Calculated properties

Q: What does r2SCAN meta-GGA give for an O atom (bonded to 1 Ga and 2 Zn; 3.43 Å from the defect) at interstitial H (charge +1; as a hydroxyl; nearest metals Zn at 2.4 Å, Zn at 2.5 Å, Ga at 2.6 Å, Zn at 2.7 Å and Ga at 3.4 Å) in amorphous GaZnO_x (Ga/Zn = 1/2) (remark: not checked against measurements; a learned potential made the glass; includes a lasting rearrangement of the glass; without the cell's charged background, about 0.2 eV higher per unit of positive charge; with the core hole its sign may differ)?
A: The initial-state ΔBE(O 1s) vs. the O mean in the defect-free film is 0.17 eV and the O 1s binding energy shift in the initial-state approximation, relative to the same atom without the defect is -0.09 eV.

Q: What does PBE0-D3(BJ)/SMD//B3LYP-D4 give for the aqueous cleavage of the Hf-O bond of Hf(OH)3-OY(OH)2(H2O) (a cluster model of doped or mixed HfO2) by water (3 further explicit waters, in pure water, hydrolysis) (remark: this method missed its lab check; includes the metal's uptake of water; the metal may hold too few waters; forms with a further bridge, which can be much lower, were left out)?
A: The free energy barrier to Hf–O bond breaking measured from the isolated reactants at 25 °C is -40.8 kJ mol⁻¹ and the product-complex free energy at 25 °C, referenced to the free reactants is -62.3 kJ mol⁻¹.

Task: estimate the HSE06 hybrid DFT result for a complex of a substitutional Au atom and interstitial Mn (Au$_\text{Si}$–Mn$_\text{i}$) in diamond cubic silicon in Fd$\bar{3}$m, #227 (charge +1, spin 3/2, about C3v symmetry, nucleus: Si with 4 Si at 2.33 to 2.36 Å, 6.01 Å from the atom with the most spin, mean of 3 alike) (remark: may be spin-contaminated; sensitive to the k-mesh; the isotropic part lacks core polarization).
Answer: isotropic hyperfine interaction with the ²⁹Si nucleus 3.49 MHz and axial component b of the ²⁹Si hyperfine tensor (A∥ = a + 2b) 1.08 MHz

Q: What does r2SCAN meta-GGA give for a complex of Al on the Sc site and F on the O site (Al$_\text{Sc}$–F$_\text{O}$) in cubic scandium oxide (charge 0, C1 symmetry, atom: the defect's Al, with 5 O and 1 F as neighbours)?
A: The Einstein frequency along the stiffest axis (all other atoms fixed) is 430 cm-1, the Einstein wavenumber along the intermediate principal axis (all other atoms fixed) is 389 cm-1 and the Einstein wavenumber along the softest principal axis (all other atoms fixed) is 350 cm-1.

Q: What does r2SCAN meta-GGA give for an In atom (bonded to 5 O; 2.93 Å from the defect) at an O vacancy (charge +2; the missing O was bonded to 1 In and 2 Ga; nearest metals Ga at 2.1 Å, Ga at 2.2 Å, In at 2.9 Å, In at 3.3 Å and Ga at 3.4 Å) in amorphous InGaO_x (In/Ga = 1/2) (remark: such values missed their lab check, which had only other elements; a learned potential made the glass)?
A: The ¹¹⁵In nuclear quadrupole coupling constant (C_Q) is -489 MHz and the asymmetry η$_{Q}$ of the quadrupole coupling tensor is 0.16.

Task: estimate the binary-encounter-Bethe (BEB) theory on G0W0 levels//ωB97X-D3(BJ) result for gaseous MoCl2(NCMe) (name: (acetonitrile)dichloromolybdenum) (remark: not checked against measurements).
Answer: Maxwellian-averaged ionization rate coefficient at an electron temperature of 2 eV 5.4e-16 m³/s, Maxwellian-averaged ionization rate coefficient at an electron temperature of 3 eV 4.2e-15 m³/s, Maxwellian-averaged ionization rate coefficient at an electron temperature of 5 eV 2.7e-14 m³/s and Maxwellian-averaged ionization rate coefficient at an electron temperature of 10 eV 1.4e-13 m³/s

Task: estimate the rev-vdW-DF2 with HSE06 band edges result for W on Ge's site in rutile GeO2 in P42/mnm (with the pure elements as reservoirs) (remark: not checked against measurements).
Answer: formation energy ΔE$_{f}$ with the Fermi level at the center of the bandgap -1.05 eV and lowest-formation-energy charge state at midgap 2 e

Task: estimate the rev-vdW-DF2 with HSE06 band edges result for Nb on Al's site in InAl3P4 in P-43m (an ordered alloy, with the pure elements as reservoirs) (remark: not checked against measurements).
Answer: formation energy ΔE$_{f}$ with the Fermi level at the center of the bandgap 2.35 eV and lowest-formation-energy charge state at midgap 1 e

Task: estimate the r2SCAN meta-GGA result for Hf diffusion along the coincidence interface of Cu(111) with Ti-terminated TiN(111) (matched at 4:3 surface cells, rotated by 30°, TiN strained by -2.4% and -2.4%) (remark: this method missed its lab check; an idealized interface).
Answer: solute segregation energy from the preferred site in bulk copper (negative for binding) -0.05 eV

Task: estimate the HSE06-D3(BJ)//r2SCAN+rVV10 result for the reaction N-H* + SiMe2Cl2 → N-SiMe2Cl* + HCl (first ligand exchange) on β-Si$_{3}$N$_{4}$(0001) terminated with 6.0 NH$_{2}$ and 6.0 NH groups per nm² (A$_{cell}$ = 1.50 nm²) (remark: not checked against measurements; other bonds change too).
Answer: reaction energy from separated reactants to separated products -0.09 eV, reaction energy ΔE$_{r}$ before product desorption, referenced to the separated reactants -1.21 eV and desorption energy of the gas-phase product 1.12 eV

Q: What does RPBE give for Sb at the Σ13 (431)[-111] symmetric tilt grain boundary in bcc Mo (one solute atom per 1.01 nm²) (remark: the same calculation in r2SCAN missed its lab check)?
A: The minimum segregation energy over all sites, relative to a substitutional site in bulk Mo (negative if bound) is -0.78 eV.

Task: estimate the HSE06 hybrid DFT result for a complex of Na on the Mg site and an O-site vacancy (Na$_\text{Mg}$–V$_\text{O}$) in MgO (magnesium oxide) in Fm$\bar{3}$m, #225 (charge 0, spin 1/2, about C4v symmetry, nucleus: Mg with 5 O at 2.02 to 2.10 Å, 3.13 Å from the atom with the most spin, mean of 4 alike).
Answer: C$_{Q}$(²⁵Mg) 6.30 MHz, asymmetry of the EFG tensor 0.37, atomic spin population (Voronoi partitioning) 0.123 electrons, s-orbital spin population in the atom's PAW sphere 0.005 electrons, integrated p spin density inside the atomic PAW sphere 0.007 electrons and N$_{d}$↑ − N$_{d}$↓ in the atom's PAW sphere 0.003 electrons

Task: estimate the r2SCAN with a full core hole result for an O atom (neighbours Zn at 1.88 Å (which has 4 O), Zn at 1.95 Å (4 O), Zn at 1.97 Å (4 O), Zn at 2.34 Å (5 O)) in amorphous GaZnO_x (Ga/Zn = 1/5) (defect-free, melt-quenched sample 2, broadened by 1 eV, energy scale aligned to the experimental peak of ZnO) (remark: such values missed their lab check; a learned potential made the glass).
Answer: photon energy at which the O K-edge absorption cross section first reaches 0.25 Mb 531.91 eV, E$_{centroid}$ (O K-edge XAS, 528–548 eV) 538.42 eV, position of the 1st of 3 absorption peaks at the O K edge 534.6 eV, O K-edge NEXAFS peak energy (2nd peak out of 3) 536.7 eV and O K-edge absorption peak energy (3rd of 3 peaks) 544.5 eV

Task: estimate the rev-vdW-DF2 result for the band of the C-H stretch of CH bonded to two C and Ru (the higher in wavenumber of 2 such; 5 modes per cell) at the reacting site after the step RuCp2 → Ru(C5H5)* + C5H5* on uncovered (0001) face of ruthenium (1.0 nm² per periodic cell) (remark: the product may have lower forms).
Answer: mean bond distance of the stretching bonds 1.089 Å

Task: estimate the rev-vdW-DF2//r2SCAN+rVV10 result for OH on H-terminated GaN(0001) with 0.75 ML H relative to the top-layer Ga atoms (coverage 0.95 per nm², reacted: OH2 (with H from the surface, on Ga)) (remark: not checked against measurements; the slab has an unscreened polarization field; other products may be lower).
Answer: adsorption energy with surface reaction, referenced to the gas-phase molecule (exothermic negative) -3.09 eV

Task: estimate the rev-vdW-DF2 result for SiH2CH3 adsorbed on Co/Si-terminated CoSi(100) precovered with 13.7 Si per nm² (1.17 nm² cell).
Answer: d$_{min}$(Si_ads-Si_surf) 2.35 Å, C-H bond length of the adsorbed species 1.10 Å, C-Si bond length of the adsorbed species 1.88 Å and Si-H bond length of the adsorbed species 1.50 Å

Q: What does r2SCAN + T-matrix and Boltzmann transport give for Fe on Zr's site in monoclinic ZrO2 in P21/c (charge -1, 5 unpaired electrons, no free-carrier scattering, 1e20 defects/cm³, averaged over directions) (remark: this method missed its lab check on dopants that give free carriers; leaves out scattering by the defect's spin or reorientation; the host's anharmonic force constants fit less well than usual)?
A: The lattice thermal conductivity at 300 K with defect scattering from the mass difference only is 10.6 W m⁻¹ K⁻¹.

Task: estimate the r2SCAN+rVV10 on rescaled r2SCAN geometries result for interstitial Cl in NbC in Fm-3m (Cl takes a site of C and pushes that atom out, under 1 bar of Cl2, if no compound forms) (remark: not checked against measurements; the defect's cell may have distorted, which slightly raises its energy; the small cell strains the interstitial, raising its energy).
Answer: base-10 logarithm of the solid solubility of chlorine at 100 °C in atoms per matrix atom -92.2, base-10 logarithm of the solid solubility of chlorine at 400 °C in atoms per matrix atom -52.6 and base-10 logarithm of the solid solubility of chlorine at 800 °C in atoms per matrix atom -34.2

Q: What does transition-state theory on r2SCAN+rVV10 give for one triplet O2 molecule in Na$_{2}$Si$_{2}$O$_{5}$ in non-crystalline form (at one cell's bottleneck, in a ring of 1 Na, 5 Si and 6 O atoms, centred 1.99 Å from the nearest atom of the undisturbed glass, closest contact O to Na 2.40 Å) (remark: not checked against measurements; a learned potential made the glass; bonds of the glass change; the search can miss sites where the gas takes an electron or reacts; uncertain by an order of magnitude or more; a real film may be far more permeable)?
A: The log10 permeability coefficient (mol m⁻¹ s⁻¹ Pa⁻¹) for that cell at 25 °C, dilute gas is -36.6, the log10 permeability coefficient (mol m⁻¹ s⁻¹ Pa⁻¹) for that cell at 200 °C, dilute gas is -28.8 and the log10 permeability coefficient (mol m⁻¹ s⁻¹ Pa⁻¹) for that cell at 400 °C, dilute gas is -24.8.

Q: What does PBE0-D3(BJ)/SMD//B3LYP-D4 with 12 explicit outer waters give for [Al(H$_{2}$O)$_{6}$]³⁺ + C$_{6}$H$_{15}$NO$_{3}$ ⇌ [Al(C$_{6}$H$_{15}$NO$_{3}$)(H$_{2}$O)$_{5}$]³⁺ + H$_{2}$O in water (ligand, in any protonation state: triethanolamine) (remark: the same calculation in ωB97M-V/SMD missed its lab check; the method's mean absolute error on like measurements is 3.3 log units)?
A: The log stability constant (log₁₀ K) at 25 °C is 7.6.

Task: estimate the r2SCAN+rVV10 result for the band of the Hf-O stretch of OH bonded to Hf and In (one mode per cell) at the reacting site before the step O-HfCl3* + H2O → O-HfCl2(OH)* + HCl (earlier: HfCl4 binds at O-H and loses Cl as HCl) on OH-terminated amorphous InGaZnO$_{4}$ (6.9 OH nm⁻²) (1.2 nm² per periodic cell) (remark: not checked against measurements; one small patch, and a learned potential made the glass; other bonds also changed, which the equation doesn't show).
Answer: IR intensity per cell from the dynamic dipole normal to the surface 1.3 km/mol

Q: What does r2SCAN meta-GGA give for an O atom (bonded to 2 In and 1 Zn at 1.92 to 2.06 Å) in amorphous InZnO_x (In/Zn = 2/1) (pristine, quenched model 4) (remark: such values missed their lab check; a learned potential made the glass)?
A: The ¹⁷O QCC (C_Q) is 4.60 MHz and the asymmetry η$_{Q}$ of the quadrupole coupling tensor is 0.20.

Q: What does r2SCAN meta-GGA give for an O atom (bonded to 2 In and 1 Ga; 3.89 Å from the defect) at an O vacancy (charge +2; the missing O was bonded to 4 In; nearest metals In at 2.0 Å, In at 2.3 Å, In at 2.3 Å, In at 2.4 Å and Ga at 3.8 Å) in amorphous InGaZnO_x (In/Ga/Zn molar ratio 2/3/1) (remark: not checked against measurements; a learned potential made the glass; includes a lasting rearrangement of the glass; without the cell's charged background, about 0.2 eV higher per unit of positive charge; with the core hole its sign may differ)?
A: The initial-state ΔBE(O 1s) vs. the O mean in the defect-free film is 0.01 eV and the O 1s binding energy shift in the initial-state approximation, relative to the same atom without the defect is 0.19 eV.

Q: What does RPBE on r2SCAN geometries give for Au in solid solution in Mo$_{3}$Si (trimolybdenum silicide) in Pm$\bar{3}$n, #223 (chemical-potential range limited by precipitation of the pure elements or by vacancies forming spontaneously, without other compounds as competing phases) (remark: the same calculation in r2SCAN missed its lab check; this route is in doubt)?
A: The equilibrium E$_{a}$ for Mo-vacancy-assisted diffusion from the ground-state site, Mo-rich is 5.51 eV and the Q (V_Mo mechanism, equilibrium, Si-rich, from the most stable site) is 3.47 eV.